Simulation summary

- cubic Mo₃Al (space group Pm3̄n, no. 223), Ru_{Al} defect: r²SCAN + defect scattering theory (remark: not checked against measurements) dρ_0/dc (c → 0) 60.5 μΩ cm per at.%